First-principles data

## 1T-VSe2, [1-100]–[11-20] shear strain: +1.5%
LDA (VWN) results
density of states within about 0.2 eV of the Fermi level: 0.891 states/eV per atom
mean Fermi velocity: 2.655 10⁵ m/s
largest spin moment on one atom: 0.000 μB

## Ti4CN3 [P2/m]
DFT-LDA results
density of states within about 0.2 eV of the Fermi level: 0.359 states/eV per atom

## ordered Nb2W0.5Mo0.5 [P-3m1, No. 164]
r2SCAN+SOC results
density of states within about 0.2 eV of the Fermi level: 0.944 states/eV per atom

## MgLuYAl [F-43m, No. 216], at the lattice parameters of MgLaYAl
r2SCAN meta-GGA results
density of states within about 0.2 eV of the Fermi level: 0.586 states/eV per atom
mean Fermi velocity: 4.500 10⁵ m/s

## Ti [P6/mmm, No. 191], uniaxially strained by +1.5% along [0001], zero transverse strain
DFT (PBEsol) results
density of states within about 0.2 eV of the Fermi level: 0.997 states/eV per atom
mean Fermi velocity: 2.384 10⁵ m/s
energy relative to the unstrained cell: 2.919 meV/atom
uniaxial stress, positive in tension: 3.750 GPa

## CaIr2Al3 [P4/mmm]
HSE06 hybrid DFT results
density of states within about 0.2 eV of the Fermi level: 0.180 states/eV per atom
shear modulus (Hill average): 91.74 GPa
Young's modulus (Hill average): 222.3 GPa
elastic constant C11: 296.7 GPa
elastic constant C12: 55.67 GPa
elastic constant C13: 69.33 GPa

## Ti4ZnInO2 [P-6m2]
optB88-vdW results
density of states within about 0.2 eV of the Fermi level: 0.703 states/eV per atom

## Sc2MnCo2Sn [P-3m1]
DFT-LDA results
density of states within about 0.2 eV of the Fermi level: 1.106 states/eV per atom
spin polarisation near the Fermi level: -31.15 %
largest spin moment on one atom: 2.738 μB

## La2Ge2Se [R-3m, No. 166]
GAM results
density of states within about 0.2 eV of the Fermi level: 0.498 states/eV per atom

## CrCo3 [Pm-3m, No. 221]
r2SCAN+SOC results
density of states within about 0.2 eV of the Fermi level: 1.382 states/eV per atom

## CoGe2 [Pnnm, No. 58]
HSE12s results
density of states within about 0.2 eV of the Fermi level: 0.261 states/eV per atom

## Zr2HfN [P6_3/mmc, No. 194]
r2SCAN meta-GGA results
density of states within about 0.2 eV of the Fermi level: 0.846 states/eV per atom

## ordered Zn0.75Cd0.25 [Pm-3m, No. 221]
MS-B86bl results
density of states within about 0.2 eV of the Fermi level: 0.319 states/eV per atom

## TiNbMoSi5 [P4/mmm, No. 123]
HSE06 hybrid DFT results
density of states within about 0.2 eV of the Fermi level: 0.517 states/eV per atom

## Ir2ZnAl [P4/mmm, No. 123]
BLYP results
density of states within about 0.2 eV of the Fermi level: 0.260 states/eV per atom
mean Fermi velocity: 8.689 10⁵ m/s

## Zr3SeTe5 [P3m1, No. 156], +1.6% biaxial strain parallel to (0001), zero out-of-plane strain
HSE06+D3(BJ) results
density of states within about 0.2 eV of the Fermi level: 0.165 states/eV per atom
energy relative to the unstrained cell: 4.705 meV/atom
mean in-plane stress, positive in tension: 1.704 GPa